First-principles data

Within HSE, Al on Ti's site in anatase TiO2 [I41/amd] (charge +1, spin 1, about Cs symmetry, nucleus: O with 3 Ti at 1.91 to 2.00 Å, 2.73 Å from the atom with the most spin, mean of 2 alike) (remark: a lower, rearranged state exists) is found to have a smallest-magnitude principal value of the ¹⁷O hyperfine tensor of -1.04 MHz, an intermediate-magnitude principal value of the ¹⁷O hyperfine tensor of -1.09 MHz, a largest-magnitude principal value of the ¹⁷O hyperfine tensor of -10.0 MHz and a core spin-polarisation contribution to A_iso(¹⁷O) of 2.44 MHz.
Within ωB97M-V//PBE0-D3(BJ), the gas-phase reaction La(hfac)3 + H2O → La(OH)(hfac)2 + Hhfac (hfac: hexafluoroacetylacetonato) (remark: not checked against measurements) is found to have a reaction enthalpy at 298 K of 95.7 kJ mol⁻¹, a reaction Gibbs free energy at 298 K and 1 bar of 80 kJ mol⁻¹, a reaction Gibbs free energy at 500 K and 1 bar of 66 kJ mol⁻¹ and a reaction Gibbs free energy at 700 K and 1 bar of 52 kJ mol⁻¹.
Within DD-r2SCAN, silicon substituting for zirconium in monoclinic ZrO2 (net spin 1 μB at charge +1 and 0 μB at charge 0, in a metastable form at charge 0) (remark: it has rearranged away from the named sites; the host also self-traps holes; such values missed their lab check) is found to have a vertical emission energy for radiative hole capture at charge state 0 of 0.11 eV and a vertical photoionization energy for hole emission from charge state +1 of 3.03 eV.
gaseous TeEtCl⁺ (doublet, cation of: chloro(ethyl)tellurium) was studied in ωB97X-D3(BJ), where its distance between the central Te atom and a coordinating C atom equals 2.115 angstrom, its d(Te–Cl) equals 2.243 angstrom and its angle subtended at Te by C and Cl equals 97 degrees.
Ta on the Al site at the 180° domain boundary on the (21-30) plane in wurtzite AlN (an IDB* with a kink every 2½ cells, whose step moves those kinks, charge +2, one defect per 82 Å² of wall) was studied in r2SCAN on r2SCAN+rVV10 geometries (remark: not checked against measurements), where its intrinsic domain-wall motion barrier (no defect) for the same wall area equals 1.027 eV.
Within HSE, vanadium substituting for beryllium in α-BeO (remark: this method missed its lab check) is found to have a highest thermodynamically stable charge state of 3 e and a minimum stable charge q_min of -3 e.
An O atom (bonded to 1 In and 3 Zn; 2.95 Å from the defect) at an O vacancy holding two H (charge +2; as one H on metal and a hydroxyl; the missing O was bonded to 1 In, 1 Ga and 1 Zn; nearest metals In at 2.0 Å, Ga at 2.0 Å, Zn at 2.5 Å, Zn at 2.9 Å and Ga at 2.9 Å) in a-InGaZnO4 (cooling rate 3 K/ps) was studied in LAK on r2SCAN geometries (remark: such values missed their lab check; a learned potential made the glass), where its electric quadrupole coupling constant C_Q of the O-17 nucleus equals -2.87 MHz.
an adatom of Sb on free-standing monolayer 1T-SnSe2 was studied in HSE (remark: a shallow level, mostly set by the cell's size; depends on the cell's size; such values missed their lab check), where its (1+/0) thermodynamic transition level above the valence band edge equals 1.15 eV, its (1+/0) thermodynamic transition level below the conduction band edge equals 0.37 eV and its absolute (+1/0) transition level (vacuum level = 0) equals -5.43 eV.
polar orthorhombic (Pca21) HfO2 with Gd on 12.5% of the cation sites, Ce on 6.25% of the cation sites and compensating vacancies on 3.12% of the O sites (stress-free, one quasi-random Hf26Gd4Ce2O62 cell) was studied in r²SCAN (remark: not checked against measurements; the polar phase is strongly distorted), where its Hill-averaged bulk modulus equals 207 GPa and its G_VRH equals 87 GPa.
the tetragonal (P42/nmc) phase of HfO2 doped with In on 6.25% of cation sites, with 1.56% of the O sites vacant for charge compensation (stress-free, one quasi-random Hf30In2O63 cell) was studied in LDA (remark: the same calculation in r2SCAN+rVV10 missed its lab check; the tetragonal cell is distorted, and is tetragonal only on average), where its energy referenced to the polar Pca21 structure equals 39.9 meV per formula unit.
Within HSE, monoclinic (P21/c) HfO2 with Ce on 6.25% of cation sites, the dopants filling adjacent cation planes in turn, normal to the polar phase's b axis (stress-free, Hf30Ce2O64 cell) (remark: not checked against measurements) is found to have a theoretical band gap Eg (counting any defect levels) of 4.19 eV.
wurtzite AlN with Mg on 12.5% of the cation sites and Si on 12.5% of the cation sites (stress-free, one quasi-random Al36Mg6Si6N48 cell) was studied in HSE (remark: the same calculation in r2SCAN+rVV10 missed its lab check), where its high-frequency relative permittivity ε∞ perpendicular to c equals 4.16 and its high-frequency dielectric constant parallel to the c axis equals 4.34.
Within scalar-relativistic r2SCAN, a neutral Mg atom interacting with a neutral Sr atom in vacuum (lowest electronic state found, classical scattering by the repulsive part of the potential, by centre-of-mass energy) (remark: not checked against measurements) is found to have a diffusion cross-section Q⁽¹⁾ at E = 100 eV of 3.80 Å², a diffusion cross-section Q⁽¹⁾ at E = 300 eV of 2.03 Å², a diffusion cross-section Q⁽¹⁾ at E = 1000 eV of 0.983 Å² and a diffusion cross-section Q⁽¹⁾ at E = 3000 eV of 0.449 Å².
Within r²SCAN, the O-site N dopant in amorphous InGaZnO (In/Ga/Zn = 2/1/1) (charge -1, as a nitride ion, with N bonded to In at 2.06 Å, In at 2.07 Å, In at 2.11 Å, In at 2.51 Å) (remark: a learned potential made the glass) is found to have a highest harmonic LVM wavenumber of the defect in a rigid host of 698 cm^-1 and an atoms-in-molecules (AIM) charge on that nitrogen atom of -1.45 e.
one gallium atom on an unsupported 1T-phase PtS2 monolayer with one sulfur vacancy on the upper side (where it lands from above, in a periodic sheet of 47 atoms) was studied in r2SCAN+rVV10, where its highest occupied level relative to vacuum on the atom side equals -5.68 eV and its LUMO level, with the atom-side vacuum level as zero equals -5.04 eV.
Within RPBE on rescaled rev-vdW-DF2 geometries, Ge in place of one N atom 4.8 Å below the N-terminated ε-TaN(10-11) surface (remark: the same calculation in rev-vdW-DF2 missed its lab check on pure metals) is found to have a substitution energy (Ge taken from solid Ge, N returned to gaseous NH3 minus 3/2 H2) of 5.76 eV.